DFT results

Crystal; Symmetry; Theory; Heat of formation [eV per atom]
Cu2MgSe4Si; Pmn21; PBEsol; -0.52
HfSn3O8; C2/m; LDA; -2.51